## gas-phase dissociative electron attachment e⁻ + Ta(OEt) → Ta⁻ + OEt
CCSD(T)//ωB97X-D3(BJ) results
remark: not checked against measurements; spin-contaminated; an atom's spin-orbit lowering may be too small; a structure keeps a stray imaginary mode
thermochemical threshold energy at 0 K: 4.47 eV

## gas-phase OH⁺ formation via e⁻ + InCl2(OH) → InCl2 + OH⁺ + 2e⁻
ωB97M-V//ωB97X-D3(BJ) results
remark: not checked against measurements
thermochemical threshold energy at 0 K: 16.45 eV

## gas-phase ion-pair formation e⁻ + Ag(PMe3) → Ag⁻ + PMe3⁺ + e⁻
CCSD(T)//ωB97X-D3(BJ) results
remark: not checked against measurements
thermochemical threshold energy at 0 K: 7.09 eV

## electron-induced dipolar dissociation of gaseous HNO3 into NO2⁺ and OH⁻, parent molecule: nitric acid
r2SCAN-D4//ωB97X-D3(BJ) results
remark: not checked against measurements
thermochemical threshold energy at 0 K: 10.06 eV

## the gas-phase dissociative ionization e⁻ + NiBr(NH2) → NiBr⁺ + NH2 + 2 e⁻
PBE0-D3(BJ)//ωB97X-D3(BJ) results
remark: not checked against measurements; a ground state's spin is unsure
thermochemical threshold energy at 0 K: 11.90 eV

## the gas-phase ion-pair formation e⁻ + TeO2F2 → TeOF2⁺ + O⁻ + e⁻
CCSD(T)//ωB97X-D3(BJ) results
remark: not checked against measurements
thermochemical threshold energy at 0 K: 11.78 eV

## gas-phase dissociative ionization e⁻ + SbMe2(SMe) → SbMe2 + SMe⁺ + 2 e⁻
B2GP-PLYP-D3(BJ)//ωB97X-D3(BJ) results
remark: not checked against measurements
thermochemical threshold energy at 0 K: 11.66 eV

## gas-phase ion-pair formation e⁻ + Ti(SiH3)(OMe)3 → Ti(SiH3)(OMe)2⁺ (rearranged) + OCH3⁻ + e⁻
ωB97M-V//ωB97X-D3(BJ) results
remark: not checked against measurements; a ground state's spin is unsure
thermochemical threshold energy at 0 K: 9.36 eV

## gas-phase ion-pair formation e⁻ + ZnMe(NCO) → Zn(NCO)⁻ + CH3⁺ + e⁻
PBE0-D3(BJ)//ωB97X-D3(BJ) results
remark: not checked against measurements
thermochemical threshold energy at 0 K: 11.06 eV

## the gas-phase dissociative electron attachment e⁻ + GaCl2(PH3) → GaCl2⁻ + PH3
ωB97M-V//ωB97X-D3(BJ) results
remark: not checked against measurements
thermochemical threshold energy at 0 K: -2.71 eV

## gas-phase ion-pair formation e⁻ + SiF4(py) → SiF4⁻ + pyridine⁺ + e⁻, py: pyridine
r2SCAN-D4//ωB97X-D3(BJ) results
remark: not checked against measurements
thermochemical threshold energy at 0 K: 9.46 eV

## the gas-phase dissociative ionization e⁻ + PO(OH)2 → P(OH)2 + O⁺ + 2 e⁻
PBE0-D3(BJ)//ωB97X-D3(BJ) results
remark: not checked against measurements
thermochemical threshold energy at 0 K: 19.17 eV

## gas-phase dissociative ionization e⁻ + Hf(NHMe)(OMe)3 → Hf(OMe)3 + NHMe⁺ (rearranged) + 2 e⁻
ωB97M-V//ωB97X-D3(BJ) results
remark: not checked against measurements
thermochemical threshold energy at 0 K: 10.13 eV

## gas-phase dissociative ionization e⁻ + MoMeF2 → MoF2⁺ + CH3 + 2 e⁻
B2GP-PLYP-D3(BJ)//ωB97X-D3(BJ) results
remark: not checked against measurements
thermochemical threshold energy at 0 K: 11.36 eV

## gas-phase ion-pair formation e⁻ + Me-amd → CH3NCNCH3⁺ + CH3⁻ + e⁻, parent molecule: the neutral radical of the N,N'-dimethylacetamidinato ligand
PBE0-D3(BJ)//ωB97X-D3(BJ) results
remark: not checked against measurements
thermochemical threshold energy at 0 K: 9.81 eV

## gas-phase dissociative ionization e⁻ + In(allyl)3 → In(allyl)2⁺ + allyl + 2 e⁻
r2SCAN-D4//ωB97X-D3(BJ) results
remark: not checked against measurements
thermochemical threshold energy at 0 K: 7.66 eV